Simulation summary

Q: What does r2SCAN+rVV10 give for Ba3S4I2 (space group C2/c, No. 15)?
A: The elastic constant C46 is -0.1 GPa.

Q: What does DFT (r2SCAN) give for YAg5 (space group F-43m, No. 216)?
A: The mean Bader atomic volume of yttrium is 16.4 Å^3 and the mean Bader atomic volume of silver is 20.1 Å^3.

Task: estimate the DFT (r2SCAN) result for Rb2Cr2UO10 (space group P-1, No. 2).
Answer: calculated Eg^dir 2.58 eV and calculated Eg (with SOC) 2.27 eV

Q: What does r2SCAN+rVV10 give for C14H14Br2N6O (space group P-1, No. 2)?
A: The electron band mass is 16.00 m0.

Q: What does DFT (r2SCAN) give for SnB4O7 (space group Pmn21)?
A: The number of electrons in occupied 2p states per O atom is 4.9 and the centroid of the occupied O 2p PDOS (E_VBM = 0) is -5.00 eV.

Task: estimate the DFT (r2SCAN) result for Mn3Co4Al (space group I4/mmm, No. 139).
Answer: bulk elastic modulus 202 GPa

Q: What does DFT (r2SCAN) give for Ba2Au2Al (space group C2/m)?
A: The number of electrons in occupied 5p states per Ba atom is 6.0, the centre of gravity of the occupied Ba 5p states with respect to the Fermi energy is -14.22 eV, the number of electrons in occupied 5d states per Au atom is 9.8, the centre of gravity of the occupied Au 5d states with respect to the Fermi energy is -4.82 eV, the number of electrons in occupied 3p states per Al atom is 2.7 and the centre of gravity of the occupied Al 3p states with respect to the Fermi energy is -2.61 eV.

Task: estimate the DFT (r2SCAN) result for ScPdPtAu (space group I-4m2, No. 119).
Answer: N(EF) including spin-orbit coupling 0.32 per eV per atom

Task: estimate the DFT (r2SCAN) result for ScCu2Zn9 (space group P6/mmm, No. 191).
Answer: worst-axis ρ0λ 16.7 ×10⁻¹⁶ Ω m² and degree of transport spin polarisation -6 %

Task: estimate the DFT (r2SCAN) result for Y2Pt4ZnAl3 (space group P-4m2, No. 115).
Answer: spectral width of the indefinite-permittivity range 0.00 eV and mean imaginary part of the interband dielectric function from 800 to 2500 nm 40

Task: estimate the DFT (r2SCAN) result for the 121Sb Mössbauer spectrum of Mg2Au8Sb (space group C2/m, No. 12).
Answer: δIS (Sb, rel. to InSb) -3.48 mm/s, Sb quadrupole interaction eQV_zz -2.74 mm/s, main component Vzz of the EFG tensor at Sb 6.25 ×10²¹ V/m² and antimony electric field gradient (EFG) asymmetry parameter 0.77

Q: What does r2SCAN+SOC give for BaAg2(CO3)2 (space group P-3, No. 147)?
A: The SOC-induced valence-band spin splitting is 0.00 meV, the k-linear spin-splitting coefficient of the valence band is 0.00 eV Å, the spin-splitting energy ΔE (CB) is 0.00 meV and the spin-splitting parameter α of the conduction band is 0.00 eV Å.